DFT results

crystal  space group  system  functional  remark  result
low-density a-InGaZnO<sub>4</sub> (ρ = 5.24 g/cm³)  -  O atom (neighbours Ga at 1.82 Å (which has 4 O), Zn at 2.09 Å (5 O), In at 2.15 Å (4 O); 3.84 Å from the defect) at interstitial H (charge -1; as H on metal; nearest metals In at 1.9 Å, In at 2.1 Å, Ga at 3.1 Å, Zn at 3.3 Å and Zn at 3.5 Å)  LAK on r2SCAN geometries  such values missed their lab check; a learned potential made the glass; usually not the lowest form at this charge  C_Q(¹⁷O) 3.69 MHz; asymmetry parameter η of the electric field gradient tensor 0.75
amorphous SiO2 with 4.1 OH per nm²  -  C atom (in C9H24HfN3; bonded to 2 H, N and C; one of 3 alike) of the adsorbed product of the step O-H* + Hf(NEtMe)4 → O-Hf(NEtMe)3* + HNEtMe, coverage 0.69 per nm²  HSE06 ΔSCF on r2SCAN+rVV10 geometries  its lab check passed, but had no case like this; one small patch, and a learned potential made the glass; the surface is metastable, as it has a lower form; the product may have lower forms  C 1s binding energy (referenced to the vacuum level of the adsorbate-free surface, calibrated to one measured line) 291.17 eV
the reaction ScCp2Cl* + AlH2* → ScCp2* + AlH2Cl* on Al/Sc-terminated Al3Sc(111)  -  -  harmonic transition-state theory on optB88-vdW//rev-vdW-DF2  the same calculation in rev-vdW-DF2 missed its lab check on barriers  log10 k<sub>fwd</sub> (s⁻¹ per site, unit coverages) at 200 °C 5.9; log10 k<sub>fwd</sub> (s⁻¹ per site, unit coverages) at 300 °C 7.0; log10 k<sub>fwd</sub> (s⁻¹ per site, unit coverages) at 400 °C 7.9; log10 of the reverse reaction rate per site in s⁻¹ at unit coverages and 300 °C 10.9
polar orthorhombic (Pca21) HfO<sub>2</sub>  -  single-domain (001) epitaxial film at 0% in-plane biaxial strain, 1 ∥ long axis, 3 ∥ polarization defined relative to the fluorite phase  PBEsol  not checked against measurements  d<sub>33</sub>,eff of a clamped film along the film normal -3.42 pm/V
thermal ALD of CuAl2 on Al-terminated θ-CuAl2(001) from Cu(dmap)2, then AlH(CH3)2  -  doses: 10 Pa for 2 s then 100 Pa for 10 s, with 5 s purges, dmap: 1-dimethylamino-2-propoxide  a mean-field microkinetic model on r2SCAN+rVV10//rev-vdW-DF2 (worse than guessing on published processes)  this model missed its lab check; the precursor already loosens a ligand as it lands; the model has no sink for the precursor's carbon, so any that stays limits growth; saturation is unsure, as dense layers rebuild the surface; the cycles deposit an excess of the co-reactant's metal, with solid Al2O3 favoured; the co-reactant alone keeps depositing its own metal  net areal density of Al atoms added per cycle at 400 °C 260000 atoms/nm²; net areal density of Cu atoms added per cycle at 400 °C 0.026 atoms/nm²
CH<sub>3</sub>C(O)<sub>2</sub>CHC(CH<sub>3</sub>)O* + O* → CH<sub>3</sub>C(O)<sub>2</sub>CHC(CH<sub>2</sub>)O* + OH* on Ru(10-15)  -  -  rev-vdW-DF2  not checked against measurements  ΔE<sub>rxn</sub> (species adsorbed separately) -0.31 eV
zinc-blende InP  F-43m  interstitial Pt  DD-RSH-CAM  a lower state may be missing; this method missed its lab check on levels  FWHM at 300 K of the luminescence from electron capture by a centre of charge +1 0.25 eV
La1 Ni9 Si2  #141  structure optimized with r2SCAN  LAK + Boltzmann transport with a constant mean free path  the same calculation in r2SCAN missed its lab check; so anisotropic that a polycrystal's value can lie far from the mean  Hall carrier concentration n<sub>H</sub> at 295 K (from the magnitude of the mean R<sub>H</sub>) 13.6 ×10²² cm⁻³; Hall mobility per nm of mean free path at 295 K 0.234 cm2/V·s
amorphous Al<sub>2</sub>O<sub>3</sub> surface with an OH density of 7.2 nm⁻²  -  reaction O-H* + Mo(PhEt)2 → O-Mo(PhEt)(PhEt·H)* (Mo(PhEt)2 = bis(ethylbenzene)molybdenum) at a full inhibitor layer of ethanol (bound by EtOH + OH* → C2H5O* + H2O; 5.4 per nm²), 1.11 nm² supercell, gas pressure 10 Pa  transition-state theory on optB88-vdW//r2SCAN+rVV10  not checked against measurements; a spectator ligand has slipped on or left its metal; crowded by its periodic images; from a constrained structure, not a true saddle; one patch of a glass that a learned potential made; the product can fall back, so it assumes a further step that takes 1 s; the slab has a lower form; with estimated vibrations  base-10 logarithm of the per-site net rate in s⁻¹ at 150 °C, assuming no competing reactions -43.8; base-10 logarithm of the per-site net rate in s⁻¹ at 250 °C, assuming no competing reactions -38.5; base-10 logarithm of the per-site net rate in s⁻¹ at 350 °C, assuming no competing reactions -34.9
amorphous Si3N4 with 4.3 NH2 and 4.3 NH per nm²  -  reaction NH2* + BuSH → SBu* + NH3 (BuSH = butanethiol), 1.16 nm² cell  r2SCAN+rVV10  not checked against measurements; its edge-sharing tetrahedra may be unusually reactive; one patch of a glass that a learned potential made; the slab has a lower form  reaction energy to the adsorbed products, relative to the separated reactants -0.73 eV; ΔE, separated reactants → separated products -0.19 eV; reaction energy from the separated reactants to the separated products, with the surface annealed -0.32 eV; E<sub>des</sub> of the gaseous product 0.54 eV
a 2-atom Ti cluster on Al(111)  -  lowest form found, unreacted with the surface  r2SCAN+rVV10  this method missed its lab check  −E<sub>form</sub> per atom of the adsorbed cluster, relative to isolated adatoms (positive = stable) 0.45 eV; energy cost of splitting off one atom as an isolated adatom 0.89 eV; energy per atom relative to the bulk metal 1.48 eV; binding energy per atom relative to free atoms (positive = bound) 3.40 eV
gas-phase dissociation MeCpH → C5H5 (SMILES [C]1=CC=CC1) + CH3  -  parent molecule: 1-methylcyclopentadiene  CCSD(T)//ωB97X-D3(BJ)  not checked against measurements  bond cleavage energy at 0 K 4.57 eV
adsorbate-free Si(001)-2×1 with SB steps in the rebonded configuration  -  reaction Ge2H6(g) → Ge2H5* + H* (dissociative adsorption) at two neighbouring rebonded atoms at a step's foot (bare Si and bare Si), periodic surface cell, 4.73 nm²  r2SCAN+rVV10  not checked against measurements; a structure isn't fully relaxed; the steps were kept buckled, though a level form with spins is lower in some methods  overall reaction energy, from the separated reactants to the product -2.75 eV